1. electron-impact dissociative attachment of CHCl2I gas forming CHClI and Cl⁻: PBE0-D3(BJ)//ωB97X-D3(BJ) (remark: not checked against measurements) thermochemical threshold energy at 0 K -0.46 eV
2. gas-phase ion-pair formation e⁻ + AlCl(OEt) → AlCl⁻ + OEt⁺ (rearranged) + e⁻: PBE0-D3(BJ)//ωB97X-D3(BJ) (remark: not checked against measurements) thermochemical threshold energy at 0 K 8.87 eV
3. the gas-phase ion-pair formation e⁻ + HfCpBr → HfCp⁺ + Br⁻ + e⁻: ωB97M-V//ωB97X-D3(BJ) (remark: not checked against measurements; a ground state's spin is unsure; spin-contaminated) thermochemical threshold energy at 0 K 7.49 eV
4. gas-phase ion-pair formation e⁻ + tBuOH → CH3C(CH2)(CH3)OH⁺ (rearranged) + H⁻ + e⁻, parent molecule: tert-butanol: r²SCAN-D4//ωB97X-D3(BJ) (remark: not checked against measurements) thermochemical threshold energy at 0 K 9.33 eV
5. gas-phase electron-impact dissociative ionization e + SnH(NH2) → SnH⁺ + NH2 + 2e: ωB97M-V//ωB97X-D3(BJ) (remark: not checked against measurements) thermochemical threshold energy at 0 K 10.45 eV
6. NH2⁻ formation from gaseous Zr(NH2)2 by electron-induced ion-pair dissociation, leaving Zr(NH2)⁺: r²SCAN-D4//ωB97X-D3(BJ) (remark: not checked against measurements; a ground state's spin is unsure) thermochemical threshold energy at 0 K 9.62 eV
7. the gas-phase dissociative electron attachment e⁻ + ZnH(hmds) → Zn(hmds) + H⁻, hmds: bis(trimethylsilyl)amido: PBE0-D3(BJ)//ωB97X-D3(BJ) (remark: not checked against measurements) thermochemical threshold energy at 0 K 2.77 eV
8. the gas-phase dissociative electron attachment e⁻ + AlMe(Me-amd) → Al(Me-amd) + CH3⁻, Me-amd: N,N'-dimethylacetamidinato: r²SCAN-D4//ωB97X-D3(BJ) (remark: not checked against measurements) thermochemical threshold energy at 0 K 2.29 eV
9. dipolar dissociation (DD) channel e⁻ + PdOCl → Cl⁻ + [PdO]⁺ + e⁻ (gas phase): B2GP-PLYP-D3(BJ)//ωB97X-D3(BJ) (remark: not checked against measurements) thermochemical threshold energy at 0 K 8.57 eV
10. the gas-phase dissociative ionization e⁻ + GaH2(SiMe3) → GaH2 + SiMe3⁺ + 2 e⁻: B2GP-PLYP-D3(BJ)//ωB97X-D3(BJ) (remark: not checked against measurements) thermochemical threshold energy at 0 K 9.13 eV
11. gas-phase electron-impact dissociative ionization RhI(CO)3 + e⁻ → I⁺ + Rh(CO)3 + 2e⁻: B2GP-PLYP-D3(BJ)//ωB97X-D3(BJ) (remark: not checked against measurements; includes a large, rough spin-orbit shift) thermochemical threshold energy at 0 K 13.02 eV
12. gas-phase electron-impact dissociative ionization SO2Br + e⁻ → Br⁺ + SO2 + 2e⁻: CCSD(T)//ωB97X-D3(BJ) (remark: not checked against measurements) thermochemical threshold energy at 0 K 11.57 eV
13. gas-phase dissociative electron attachment e⁻ + SbH2(SiMe3) → SbH2 + SiMe3⁻: B2GP-PLYP-D3(BJ)//ωB97X-D3(BJ) (remark: not checked against measurements) thermochemical threshold energy at 0 K 1.84 eV
14. the gas-phase ion-pair formation e⁻ + V(OiPr)2 → V(OiPr)⁺ + OiPr⁻ + e⁻: PBE0-D3(BJ)//ωB97X-D3(BJ) (remark: not checked against measurements) thermochemical threshold energy at 0 K 9.41 eV
15. the gas-phase dissociative ionization e⁻ + RuCl2(OH) → RuCl(OH)⁺ + Cl + 2 e⁻: PBE0-D3(BJ)//ωB97X-D3(BJ) (remark: not checked against measurements; a ground state's spin is unsure) thermochemical threshold energy at 0 K 11.79 eV
16. gas-phase dissociative electron attachment e⁻ + GeCl3(dmae) → GeCl3⁻ + dmae, dmae: 2-dimethylaminoethoxo: r²SCAN-D4//ωB97X-D3(BJ) (remark: not checked against measurements) thermochemical threshold energy at 0 K -0.39 eV
17. gas-phase dissociative ionization e⁻ + ZnMe(SiMe3) → Zn(SiMe3)⁺ + CH3 + 2 e⁻: r²SCAN-D4//ωB97X-D3(BJ) (remark: not checked against measurements) thermochemical threshold energy at 0 K 8.81 eV
18. gas-phase ion-pair formation e⁻ + Si(NMe2)3(OiPr) → Si(NMe2)3⁺ + OiPr⁻ + e⁻: r²SCAN-D4//ωB97X-D3(BJ) (remark: not checked against measurements) thermochemical threshold energy at 0 K 8.24 eV
19. gas-phase dissociative ionization e⁻ + SnH3(SiMe3) → SnH2(SiMe3)⁺ + H + 2 e⁻: PBE0-D3(BJ)//ωB97X-D3(BJ) (remark: not checked against measurements) thermochemical threshold energy at 0 K 9.62 eV
20. dipolar dissociation (DD) channel e⁻ + TaF2(OH) → F⁻ + [TaF(OH)]⁺ + e⁻ (gas phase): r²SCAN-D4//ωB97X-D3(BJ) (remark: not checked against measurements) thermochemical threshold energy at 0 K 10.54 eV
21. the gas-phase dissociative electron attachment e⁻ + GeOF → GeO⁻ + F: CCSD(T)//ωB97X-D3(BJ) (remark: not checked against measurements) thermochemical threshold energy at 0 K 2.28 eV
22. fragmentation of an isolated SiH(OH) molecule into SiH⁻ and OH upon electron attachment: CCSD(T)//ωB97X-D3(BJ) (remark: not checked against measurements) thermochemical threshold energy at 0 K 3.88 eV
23. the gas-phase dissociative ionization e⁻ + Ge(OH)4 → Ge(OH)3 + OH⁺ + 2 e⁻: CCSD(T)//ωB97X-D3(BJ) (remark: not checked against measurements) thermochemical threshold energy at 0 K 17.53 eV
24. dipolar dissociation (DD) channel e⁻ + WHCl4 → H⁻ + [WCl4]⁺ + e⁻ (gas phase): r²SCAN-D4//ωB97X-D3(BJ) (remark: not checked against measurements) thermochemical threshold energy at 0 K 9.21 eV
25. gas-phase dissociative ionization e⁻ + ZnH(OEt) → Zn(OEt)⁺ + H + 2 e⁻: ωB97M-V//ωB97X-D3(BJ) (remark: not checked against measurements) thermochemical threshold energy at 0 K 11.64 eV
26. electron-impact dissociative attachment of SnH2I gas forming SnH2 and I⁻: B2GP-PLYP-D3(BJ)//ωB97X-D3(BJ) (remark: not checked against measurements) thermochemical threshold energy at 0 K -1.16 eV
27. the gas-phase dissociative ionization e⁻ + Ru(allyl)Cl(CO) → Ru(allyl)Cl + CO⁺ + 2 e⁻: ωB97M-V//ωB97X-D3(BJ) (remark: not checked against measurements) thermochemical threshold energy at 0 K 15.96 eV
28. gas-phase dissociative electron attachment e⁻ + AlMe2Br → AlMeBr + CH3⁻: r²SCAN-D4//ωB97X-D3(BJ) (remark: not checked against measurements) thermochemical threshold energy at 0 K 3.36 eV
29. the gas-phase dissociative electron attachment e⁻ + Bi(vinyl) → Bi + C2H3⁻: r²SCAN-D4//ωB97X-D3(BJ) (remark: not checked against measurements) thermochemical threshold energy at 0 K 1.58 eV
30. dipolar dissociation (DD) channel e⁻ + OsO2Cl2 → Cl⁻ + [OsO2Cl]⁺ + e⁻ (gas phase): r²SCAN-D4//ωB97X-D3(BJ) (remark: not checked against measurements) thermochemical threshold energy at 0 K 8.82 eV
31. gas-phase dissociative electron attachment e⁻ + SiH2(tBu) → SiH2 + tBu⁻: ωB97M-V//ωB97X-D3(BJ) (remark: not checked against measurements) thermochemical threshold energy at 0 K 2.36 eV
32. gas-phase dissociative electron attachment e⁻ + BCl2(NHtBu) → BCl2 + NHtBu⁻: B2GP-PLYP-D3(BJ)//ωB97X-D3(BJ) (remark: not checked against measurements) thermochemical threshold energy at 0 K 4.82 eV